Calculations on ZrP (Fm-3m) with RPBE (remark: not checked against measurements) yield a square of the Drude plasma energy, (ħω_p)² of 41.0 eV².
Calculations on an O atom (bonded to 3 Ga at 1.88 to 1.99 Å) in Ga2O3 with an amorphous structure (quenched structure 1, no defects) with r²SCAN (remark: such values missed their lab check; a learned potential made the glass) yield a C_Q(¹⁷O) of -3.24 MHz and a quadrupolar asymmetry parameter ηQ of 0.85.
Calculations on the O_{C} defect in cubic diamond (C) (charge -1, spin 1/2, about Cs symmetry, nucleus: C with 4 C at 1.53 to 1.55 Å, 2.32 Å from the atom with the most spin, mean of 2 alike) with HSE06 yield a ¹³C Fermi contact term a of 40.1 MHz, an axial component b of the carbon-13 hyperfine tensor (A∥ = a + 2b) of 3.64 MHz, a local spin population from Voronoi analysis of 0.032 electrons, a s-projected spin magnetization within the atom's PAW sphere of 0.006 electrons and a net p-electron spin within the atom's projector augmented-wave sphere of 0.017 electrons.
With r²SCAN, we obtain for an O atom (bonded to 2 In and 2 Zn; 2.73 Å from the defect) at an O vacancy holding one H (charge -1; as H on metal; the missing O was bonded to 1 In, 1 Ga and 1 Zn; nearest metals Ga at 2.0 Å, In at 2.1 Å, Zn at 2.4 Å, In at 3.2 Å and Zn at 3.5 Å) in non-crystalline In–Ga–Zn oxide with [In]:[Ga]:[Zn] = 1:1:4 (remark: not checked against measurements; a learned potential made the glass; it may ionize in a larger cell; metals trap two of the electrons, and in HSE06 such forms are almost never as stable as charge +1; without the cell's charged background, about 0.2 eV higher per unit of positive charge; with the core hole its sign may differ) an O 1s binding energy shift in the initial-state approximation, relative to the O mean in the pristine film of 0.22 eV and an initial-state oxygen 1s core-electron binding energy minus that of the same atom without the defect of 0.10 eV.
With ωB97M-V//ωB97X-D3(BJ), we obtain for the breakup of the free negative ion C2H5⁻ into CH3CH and H⁻ fragments (parent molecule: ethyl radical) (remark: not checked against measurements; a ground state's spin is unsure; more diffuse functions might bind the anion more; the ion is at best metastable) an E_diss at 0 K of 3.58 eV.
Calculations on the breakup of surface-bound TiNF3 into surface-bound TiF3 and N fragments on (100)-oriented, N/Ti-terminated TiN with harmonic transition-state theory on optB88-vdW//rev-vdW-DF2 (remark: the same calculation in rev-vdW-DF2 missed its lab check on barriers; the saddle has no imaginary mode on a rigid slab) yield a log10 of the forward rate coefficient in s⁻¹ at 200 °C of -15.1, a log10 of the forward rate coefficient in s⁻¹ at 300 °C of -9.9, a log10 of the forward rate coefficient in s⁻¹ at 400 °C of -6.3 and a log10 of the reverse rate constant in s⁻¹ at 300 °C, per site at unit coverages of 13.1.
With RPBE//r²SCAN+rVV10, we obtain for the reaction HF(g) → F(surface) + 1/2 H2(g) on initially clean NiSi(010) (Pnma setting, b the shortest axis) after adsorption of 3.5 F/nm² (A = 1.13 nm² per surface cell) (remark: not checked against measurements; the starting surface has a lower form) an average reaction energy from zero to this coverage of -1.42 eV.
Calculations on a layer of adsorbed F atoms on Si/Ti-terminated C54 TiSi2(131) (lattice parameters a < b < c) (lateral cell area: 1.11 nm²) with optB88-vdW//rev-vdW-DF2 (remark: not checked against measurements) yield a ΔEf per adsorbate at 0.9 nm^-2 vs. F2(g), mean of -4.78 eV, a ΔEf per adsorbate at 3.6 nm^-2 vs. F2(g), mean of -4.49 eV, a ΔEf per adsorbate at 5.4 nm^-2 vs. F2(g), mean of -4.27 eV, a ΔEf per adsorbate at 7.2 nm^-2 vs. F2(g), mean of -4.15 eV, a ΔEf per adsorbate at 9.0 nm^-2 vs. F2(g), mean of -4.10 eV and a ΔEf per adsorbate at 10.9 nm^-2 vs. F2(g), mean of -4.04 eV.
Calculations on a surface Ge atom (bonded to H, 2 Ge and Si; level with the surface's top heavy atom) of Si0.5Ge0.5(100)(2×1) surface with one hydrogen atom bonded to each end of every dimer with r²SCAN on r²SCAN+rVV10 geometries (remark: one random arrangement of the alloy) yield a ground-state QTAIM charge of Ge of 0.21 e and a Ge Bader charge (core-hole state, incl. hole charge) of -0.18 e.
Calculations on neutral Si–N bond hydrolysis in Si(CH2SiH3)(OH)2–NHSiH3 (SiCN cluster model) in water (adduct-free direct route in pure H₂O, 3 explicit waters in addition to the reactants) with r²SCAN-D4/SMD//B3LYP-D4 (remark: this method missed its lab check; the change with temperature is unreliable; ωB97M-V's Si-N barriers are far below those from measured etch rates) yield a base-10 logarithm of the per-bond Eyring rate (s⁻¹) in neat water at 80 °C of -1.3 and a base-10 logarithm of the per-bond Eyring rate (s⁻¹) in neat water at 160 °C of -0.3.
Calculations on gaseous HfCp2(OMe)2⁺ (doublet, cation of: bis(cyclopentadienyl)dimethoxohafnium) with ωB97X-D3(BJ) yield an angle O-Hf-O of 102 degrees.
Calculations on the Ti_{B} defect in zinc-blende BP (charge state +1, off-center Ti, free-carrier scattering neglected, defect concentration 1×10²⁰ cm⁻³) with PBEsol (partly with r²SCAN force constants) + T-matrix and Boltzmann transport (remark: the same calculation in r2SCAN missed its lab check on dopants that give free carriers; from a small supercell, whose images affect the defect strongly) yield a drop in κ_lat at T = 300 K of 70 % and an additional thermal resistivity at 300 K of 4.7 m K/kW.
Calculations on an O atom (neighbours Ga at 1.82 Å (which has 4 O), Ga at 1.91 Å (4 O), Ga at 1.92 Å (4 O); 1.84 Å from the defect) at an O vacancy (charge +2; the missing O was bonded to 1 In and 2 Ga; nearest metals Ga at 1.9 Å, Ga at 2.2 Å, In at 2.7 Å, Ga at 3.2 Å and Zn at 3.5 Å) in reduced-density amorphous InGaZnO4 (ρ = 5.24 g cm⁻³) with r²SCAN ΔSCF (remark: not checked against measurements; a learned potential made the glass; without the cell's charged background, about 0.2 eV higher per unit of positive charge) yield an O 1s XPS binding energy shift vs. the mean over O atoms in the defect-free film of 1.06 eV.
With r²SCAN+rVV10, we obtain for MoO2Cl2 adsorbed on a full inhibitor layer of aniline (bound by aniline + OH* → C6H6N* + H2O; 4.2 per nm²), less one molecule per cell, on a-HfO2 with an OH site density of 6.7 sites/nm² (slab cell with a surface area of 1.19 nm²) (remark: one patch of a glass that a learned potential made; the adsorbed precursor has a lower state, perhaps behind a barrier) a shortest Mo–O distance between the molecule and the surface (Mo in the molecule, O in the surface) of 2.04 Å, a shortest O–Hf distance between the molecule and the surface (O in the molecule, Hf in the surface) of 2.38 Å, a Δz of the precursor's Mo from the undisturbed layer's top heavy atom, positive above it of -4.0 Å and a net charge of the adsorbed molecule by Bader charge analysis of -0.22 e.
With transition-state theory on rev-vdW-DF2//r²SCAN+rVV10, we obtain for the reaction N-H* + HfI4 → N-HfI3* + HI on amorphous Si3N4 with 4.3 NH2 and 4.3 NH per nm² (1.16 nm² cell, gas at 10 Pa) (remark: this method missed its lab check on sticking probabilities; its edge-sharing tetrahedra may be unusually reactive; one patch of a glass that a learned potential made; other bonds change too; the adsorbed by-product has given its proton to another atom; the slab has a lower form) a log10(k_rev/s⁻¹) at 250 °C of 5.9.
Calculations on the reaction Ru(acac)2(CO)2* → Ru(acac)2(CO)* + CO* on Al-terminated RuAl(100) precovered with 1.9 acac per nm² (1.61 nm² cell, acac: acetylacetonate) with harmonic transition-state theory on rev-vdW-DF2 (remark: this method missed its lab check on clean surfaces' barriers; the barrier may be too high, as the path starts above the reactants' lowest state; the saddle has no imaginary mode on a rigid slab; may be too fast, as any rise to the separated fragments isn't counted) yield a log10 of the forward rate coefficient in s⁻¹ at 200 °C of -2.4, a log10 of the forward rate coefficient in s⁻¹ at 300 °C of 0.3 and a log10 of the forward rate coefficient in s⁻¹ at 400 °C of 2.2.